Simulation summary

crystal  space group  system  functional  remark  result
Gd2LuPt2  C2/m, no. 12  -  r2SCAN meta-GGA  -  density 11.99 g/cm³; energy above competing phases 41 meV/atom; cohesive energy 5.82 eV/atom; states at Fermi level 0.65 per eV per atom
PdPt2RhO6  Cmmm, no. 65  -  r2SCAN meta-GGA  -  largest atomic moment 0.68 μB; magnetisation 0.00 T; lead of parallel spins over the best other order -14 meV per magnetic atom
Cs2PdAuO4  Amm2, no. 38  -  r2SCAN meta-GGA  the magnetic order is undecided  largest atomic moment 0.30 μB; magnetisation 0.06 T; size of the spin polarisation at Fermi level 100 %; lead of parallel spins over the best other order -0.3 meV per magnetic atom
NO2Br  Pnma  -  r2SCAN+rVV10  -  volume 18.1 Å³/atom
LaBiSb4  C2/m, no. 12  -  r2SCAN meta-GGA  -  net moment 0.00 μB/atom
NaLi4GaS4  I-4, no. 82  -  HSEsol  -  net moment 0.00 μB/atom
Li2TiN2  Ibam, no. 72  -  HSE06 hybrid DFT  -  volume 11.4 Å³/atom
KNaC2  Pnma  -  DD-r2SCANH  -  excess of the least direct gap over the band gap by DD-r2SCANH 0.05 eV
ZrHgSnTe  P4/nmm  -  r2SCAN meta-GGA  -  volume 25.9 Å³/atom
NaMn3B2O9  C2/m, no. 12  -  r2SCAN meta-GGA  -  energy of formation -2.12 eV/atom
C8N4S6  P-1, no. 2  -  r2SCAN+D4  -  calculated band gap 0.87 eV
KLuSe2  I4_1/amd, no. 141  spin polarization neglected  r2SCAN meta-GGA  -  bulk modulus 44 GPa